Computed values

Formula, Symmetry, Functional, CIE L*, CIELAB a*, b* value, CIELAB chroma C*
LiMgPdSn-type GaNiCoMn, -, r2SCAN, 78, -6, 13, 14
In3Sc4Ge, #25, r2SCAN, 73, -1, 4, 5
Cu2PrSi2, #139, r2SCAN, 75, 4, 1, 4
AuAg2La6, #164, r2SCAN, 85, -2, 7, 8
Mg3La4, #139, r2SCAN, 87, 0.00, 1, 1
GaAgBaGe2, #119, r2SCAN, 78, -2, 2, 3
TaS2, C2/m, r2SCAN+rVV10, 73, -4, 18, 19
Ca8PtZn2, C2/m, r2SCAN, 81, -1, 6, 6
Sr10Si10O, Immm, r2SCAN, 66, 5, 0.00, 5
ScBaSe2, #166, r2SCAN+rVV10, 35, 0.00, -19, 19
Pt2Zr2Mg3, #166, r2SCAN, 76, 0.00, 1, 1
SnGa3Ag12, #123, r2SCAN, 94, -4, 21, 22
Ag5TeO5, #12, r2SCAN, 49, 2, 1, 3
Sc5Pd4Ga, P4/mmm, r2SCAN, 72, 5, 17, 17
PtPdCa2, #225, r2SCAN, 86, 0.00, 11, 11
Zn5Cu, #38, r2SCAN, 87, 0.00, -4, 4
GaInPd2, #4, r2SCAN, 82, -1, 7, 7
Sn3ZnBa2, #69, r2SCAN, 74, 0.00, 4, 4
Sn3Rh2Y2, #12, r2SCAN, 75, 1, 2, 2
Ga2Hf5Sb, #140, r2SCAN, 73, 1, 4, 4
InPdRhTi, #119, r2SCAN, 77, 3, -2, 4
SnNb, #198, r2SCAN, 74, 3, -1, 3
MgSnSb, Cm, r2SCAN+rVV10, 69, 2, -8, 8
Zr2NiN, Cmcm, r2SCAN, 74, 1, 1, 1